We ran r²SCAN and HSE06 on La5Nb2O12 in C2/m and found that its highest polar LO phonon frequency is 712 cm⁻¹. When Li₂CrF₆ in No. 14 is calculated with r²SCAN+U and HSE06, the highest polar LO phonon frequency is 735 cm⁻¹. When Pb₂Bi₂Se₅ in No. 164 is calculated with r²SCAN and r²SCAN+rVV10, the highest polar LO phonon frequency is 172 cm⁻¹. We ran r2SCAN meta-GGA on Ba2NbN3 in C2/c and found that its highest polar LO phonon frequency is 900 cm⁻¹. We ran r²SCAN+rVV10 and HSE06 on Cs₂Mn₃S₄ in No. 72 and found that its highest polar LO phonon frequency is 337 cm⁻¹. When Pt2SeS in P-4m2 is calculated with r2SCAN meta-GGA, the highest polar LO phonon frequency is 428 cm⁻¹. We ran r²SCAN and HSE06 on GdMoO₄Br in No. 2 and found that its highest polar LO phonon frequency is 980 cm⁻¹. We ran r²SCAN and r²SCAN+rVV10 on Lu2MgSe4 in Fd-3m and found that its highest polar LO phonon frequency is 295 cm⁻¹. We ran r²SCAN and r²SCAN+rVV10 on BaGa₂Se₄ in No. 66 and found that its highest polar LO phonon frequency is 279 cm⁻¹. When PrSbO4 in P21/c is calculated with r2SCAN meta-GGA, the highest polar LO phonon frequency is 773 cm⁻¹. When BiCr3(BO3)4 in R32 is calculated with r²SCAN+U and HSE06, the highest polar LO phonon frequency is 1432 cm⁻¹. We ran r2SCAN meta-GGA on NaNbO2 in P63/mmc and found that its highest polar LO phonon frequency is 704 cm⁻¹. When HfZrO₄ in No. 109 is calculated with r2SCAN meta-GGA, the highest polar LO phonon frequency is 738 cm⁻¹. We ran r2SCAN meta-GGA on CeHf₇O₁₆ in No. 2 and found that its highest polar LO phonon frequency is 780 cm⁻¹. When LiSrNiF₆ in No. 163 is calculated with r²SCAN+U and PBEsol+U, the highest polar LO phonon frequency is 576 cm⁻¹. We ran r2SCAN meta-GGA on Sr₄CaAu₂O₈ in No. 139 and found that its highest polar LO phonon frequency is 610 cm⁻¹.